Simulation summary

[PET-MAD-S 1.6 (machine-learned potential)] Y-Zn-Al compound YZn2Al (No. 194): second-order elastic constant C44 = 51.78 GPa, polycrystalline Poisson's ratio ν (Hill average) = 0.253, longitudinal sound velocity vl (polycrystalline) = 4.864 km/s, polycrystalline shear wave velocity = 2.798 km/s, θD from the mean sound velocity = 346.3 K
[GFN1-xTB (tight binding)] Pd-Al compound Pd7Al (No. 139): second-order elastic constant C44 = 40.17 GPa, polycrystalline Poisson's ratio ν (Hill average) = 0.418
[SevenNet-l3i5 (machine-learned potential)] Ti-Au-Zn compound Ti4AuZn3 (No. 123): second-order elastic constant C44 = 72.66 GPa, polycrystalline Poisson's ratio ν (Hill average) = 0.369, longitudinal sound velocity vl (polycrystalline) = 4.751 km/s, polycrystalline shear wave velocity = 2.163 km/s, θD from the mean sound velocity = 288.3 K
[r²SCAN] Rh-Co-Ni-Cu compound RhCo3Ni2Cu6 (No. 139): second-order elastic constant C44 = 89.12 GPa, maximum site-projected spin moment = 2.202 μ_B
[PET-OMat-S (machine-learned potential)] Mg7S5SeTe (No. 160): second-order elastic constant C44 = 14.85 GPa, polycrystalline Poisson's ratio ν (Hill average) = 0.349, longitudinal sound velocity vl (polycrystalline) = 5.254 km/s, polycrystalline shear wave velocity = 2.531 km/s, θD from the mean sound velocity = 289.6 K
[MACE-MPA-0 (machine-learned potential)] V2CrRh9 (P4/mmm): second-order elastic constant C44 = 181.2 GPa, polycrystalline Poisson's ratio ν (Hill average) = 0.256, longitudinal sound velocity vl (polycrystalline) = 6.543 km/s, polycrystalline shear wave velocity = 3.746 km/s, θD from the mean sound velocity = 515.0 K
[MACE-MPA-0 (machine-learned potential)] Nb4Fe2NiPtSn4 (I-4): second-order elastic constant C44 = 70.63 GPa, polycrystalline Poisson's ratio ν (Hill average) = 0.324, longitudinal sound velocity vl (polycrystalline) = 5.421 km/s, polycrystalline shear wave velocity = 2.766 km/s, θD from the mean sound velocity = 350.1 K
[PBEsol] Sn-Zn compound SnZn3 (No. 221), with the lattice vectors of SnNi3: second-order elastic constant C44 = 52.31 GPa, polycrystalline Poisson's ratio ν (Hill average) = 0.391, longitudinal sound velocity vl (polycrystalline) = 6.193 km/s, polycrystalline shear wave velocity = 2.624 km/s, θD from the mean sound velocity = 381.2 K
[SevenNet-0 (machine-learned potential)] Al2PtCo2IrMn2 (No. 115): second-order elastic constant C44 = 59.31 GPa, polycrystalline Poisson's ratio ν (Hill average) = 0.424, longitudinal sound velocity vl (polycrystalline) = 4.750 km/s, polycrystalline shear wave velocity = 1.728 km/s, θD from the mean sound velocity = 246.8 K
[BEEF-vdW] Ca6SiGeO2 (No. 123): second-order elastic constant C44 = 49.16 GPa, polycrystalline Poisson's ratio ν (Hill average) = 0.162, longitudinal sound velocity vl (polycrystalline) = 6.478 km/s, polycrystalline shear wave velocity = 4.113 km/s, θD from the mean sound velocity = 485.0 K
[PET-OMat-S (machine-learned potential)] Hf-Pd-Mn compound HfPdMn (No. 107) (remark: not the ground state): second-order elastic constant C44 = 65.73 GPa, polycrystalline Poisson's ratio ν (Hill average) = 0.325, longitudinal sound velocity vl (polycrystalline) = 3.911 km/s, polycrystalline shear wave velocity = 1.990 km/s, θD from the mean sound velocity = 259.9 K
[PET-OMAD-S (machine-learned potential)] strontium gold arsenide (SrAuAs) (No. 187): second-order elastic constant C44 = 24.05 GPa, polycrystalline Poisson's ratio ν (Hill average) = 0.274, longitudinal sound velocity vl (polycrystalline) = 3.573 km/s, polycrystalline shear wave velocity = 1.994 km/s, θD from the mean sound velocity = 228.1 K